At the a model fitted to full electron-phonon transport (PBEsol, on bands fitted to HSE06's) level, BeP2 (space group Pna2_1) (carriers: electrons) shows a peak power factor with electrons of 54 μW/(cm K²).

At the a model fitted to full electron-phonon transport (PBEsol, on bands fitted to HSE06's) level, BaCu2Se2 (space group I4/mmm) (remark: not converged) shows a peak power factor with electrons of 6 μW/(cm K²).

According to a model fitted to full electron-phonon transport (PBEsol, on bands fitted to HSE06's, with spin-orbit coupling), AlTe (space group R-3m) (carriers: electrons) has a peak power factor with electrons of 17 μW/(cm K²).

At the a model fitted to full electron-phonon transport (PBEsol, on bands fitted to HSE06's, with spin-orbit coupling) level, CdInAlTe4 (space group I-4) shows a peak power factor with electrons of 7 μW/(cm K²).

At the a model fitted to full electron-phonon transport (PBEsol, on bands fitted to HSE06's, with spin-orbit coupling) level, Th3P4 (space group I-43d) (carriers: electrons) shows a peak power factor with electrons of 22 μW/(cm K²).

At the a model fitted to full electron-phonon transport (PBEsol, on bands fitted to HSE06's) level, α-ZrNI (space group Pmmn) (carriers: electrons) shows a peak power factor with electrons of 7 μW/(cm K²).